{"formula": "TlPS3", "sg": "Immm, #71", "xc": "PBE", "density [g/cm^3]": 3.99, "ΔE vs. competing phases [meV atom⁻¹]": -23, "atomisation energy per atom [eV atom⁻¹]": 3.27}
{"formula": "FeOCl·H2O", "sg": "Aem2, #39", "xc": "r2SCAN+rVV10", "maximum local magnetic moment [Bohr magnetons]": 3.40, "magnetization [T]": 0.00, "energy of the lowest non-ferromagnetic order relative to the ferromagnetic state [meV per magnetic atom]": -459.2}
{"formula": "Tm(OH)3", "sg": "Pc", "xc": "optB86b-vdW", "cell volume per atom [Å3/atom]": 9.7}
{"formula": "Rb5Fe4O9", "sg": "C2, #5", "xc": "r2SCAN+U", "maximum local magnetic moment [Bohr magnetons]": 3.67, "magnetization [T]": 0.00, "abs((N_↑ − N_↓)/(N_↑ + N_↓)) at E_F [%]": 0.0, "energy of the lowest non-ferromagnetic order relative to the ferromagnetic state [meV per magnetic atom]": -199}
{"formula": "KVCl3", "sg": "P6_3/mmc, #194", "xc": "r2SCAN+U+rVV10", "cell volume per atom [Å3/atom]": 24.3}
{"formula": "Li4Ni2GaGe2", "sg": "P3m1, #156", "xc": "r²SCAN", "density [g/cm^3]": 5.25, "ΔE vs. competing phases [meV atom⁻¹]": 42, "atomisation energy per atom [eV atom⁻¹]": 3.27, "N(E_F) [per eV per atom]": 0.29}
{"formula": "LaNi2H7", "sg": "Amm2, #38", "xc": "PET-MAD, harmonic (on a structure that the potential relaxed and DFT didn't)", "minimum optical mode frequency at Γ from a machine-learning force field (MLFF, imaginary modes negative) [cm⁻¹]": -257, "highest zone-centre mode wavenumber from an ML force field neglecting LO/TO splitting [cm⁻¹]": 1505, "lowest phonon frequency at cell-doubling wavevectors from a machine-learning potential (negative if imaginary) [cm⁻¹]": -269, "frequency of the most unstable phonon mode with a machine-learned interatomic potential (negative, or 0 if all modes are stable) [cm⁻¹]": -269, "upper limit of the phonon spectrum predicted by an ML potential [cm⁻¹]": 1505}
{"formula": "SrInGaO4", "sg": "Pnma", "xc": "DD-r2SCANH with spin-orbit coupling", "bandgap difference (lowest direct − fundamental, DD-r2SCANH) [eV]": 0.03}
{"formula": "LiCr2O4", "sg": "Pmc21", "xc": "r2SCAN+U", "density [g/cm^3]": 4.36, "ΔE vs. competing phases [meV atom⁻¹]": 11}
{"formula": "NaLaScNbO6", "sg": "C2/m, #12", "xc": "HSE06", "computed E_gap [eV]": 4.67}
{"formula": "Ba2GaF7", "sg": "C2/m, #12", "xc": "r2SCAN+rVV10", "density [g/cm^3]": 5.09, "ΔE vs. competing phases [meV atom⁻¹]": 34, "atomisation energy per atom [eV atom⁻¹]": 5.08}
{"formula": "MnTaO4", "sg": "P2/c, #13", "xc": "r2SCAN+U", "magnetic moment [μB per atom]": 0.67}
{"formula": "lithium metaphosphate", "sg": "I-42d, #122", "xc": "r²SCAN", "density [g/cm^3]": 2.51, "ΔE vs. competing phases [meV atom⁻¹]": 34, "atomisation energy per atom [eV atom⁻¹]": 5.12, "expt.": "LiPO3 (phase not stated): density = 2.55 g/cm³ (powder, 293 K)"}
{"formula": "LuMgTl", "sg": "P-62m, #189", "xc": "r²SCAN", "cell volume per atom [Å3/atom]": 24.1}
{"formula": "Cs2NiI6", "sg": "P-3m1, #164", "xc": "HSE06", "computed E_gap [eV]": 0.51}
{"formula": "Pt3Sn", "sg": "I4/mmm, #139", "xc": "PBE", "shear modulus μ [GPa]": 45, "Young's modulus [GPa]": 124}